Computed values

We ran PBEsol on CSi$_{7}$ in Amm2 and found that its DOS within ~0.2 eV of E$_{F}$ is 0.109 states/eV per atom.
We ran rSCAN on Ti$_{2}$VSe$_{3}$Te$_{3}$ in P3m1 and found that its DOS within ~0.2 eV of E$_{F}$ is 0.474 states/eV per atom, its spin polarization near E$_{F}$ is 36.12 % and its maximum site-projected spin moment is 1.416 Bohr magnetons.
When Ti$_{2}$WSi$_{2}$Ge$_{4}$ in C2 (uniaxial strain ∥ [010]: +2.4%) is calculated with r²SCAN, the DOS within ~0.2 eV of E$_{F}$ is 0.288 states/eV per atom, the strain energy per atom is 6.943 meV per atom and the applied uniaxial stress (σ > 0 for tension) is 6.110 GPa.
We ran optB88-vdW on Ti$_{2}$Cl$_{3}$I$_{3}$ in Amm2 (uniaxial strain ∥ [100]: +0.5%) (remark: doubtful) and found that its DOS within ~0.2 eV of E$_{F}$ is 0.531 states/eV per atom.
We ran PBE on ScNbGe2 in Pmn21 (remark: doubtful) and found that its DOS within ~0.2 eV of E$_{F}$ is 0.262 states/eV per atom.
When CuSn in P6$_{3}$/mmc (constrained to the AuSn lattice) is calculated with WC, the DOS within ~0.2 eV of E$_{F}$ is 0.414 states/eV per atom and the Fermi velocity averaged over the Fermi surface is 10.12 10⁵ m/s.
When SiPb in I-4m2 is calculated with PBEsol, the DOS within ~0.2 eV of E$_{F}$ is 0.459 states/eV per atom and the Fermi velocity averaged over the Fermi surface is 12.04 10⁵ m/s.
We ran PBEsol on TbCdAs in P-6m2 (remark: doubtful) and found that its DOS within ~0.2 eV of E$_{F}$ is 2.894 states/eV per atom.
We ran r2SCAN+rVV10 on TaNbCN in Pmm2 and found that its DOS within ~0.2 eV of E$_{F}$ is 0.527 states/eV per atom and its Fermi velocity averaged over the Fermi surface is 3.748 10⁵ m/s.
We ran WC on Li$_{3}$Zn in Fm-3m and found that its DOS within ~0.2 eV of E$_{F}$ is 0.453 states/eV per atom and its Fermi velocity averaged over the Fermi surface is 7.432 10⁵ m/s.
When Hf$_{2}$ZrTiN$_{4}$ in Cm ((001) biaxial strain, ε = -1.6%) is calculated with PBE, the DOS within ~0.2 eV of E$_{F}$ is 0.361 states/eV per atom, the strain energy per atom is 10.49 meV per atom and the average in-plane normal stress (+ tensile, − compressive) is -9.011 GPa.
When fluorite-type LuH$_{2}$ in Fm-3m (-3% (001) biaxial strain, out-of-plane dimension fixed) is calculated with PBEsol+D3(BJ), the DOS within ~0.2 eV of E$_{F}$ is 0.180 states/eV per atom, the Fermi velocity averaged over the Fermi surface is 7.444 10⁵ m/s, the strain energy per atom is 14.97 meV per atom and the average in-plane normal stress (+ tensile, − compressive) is -7.987 GPa.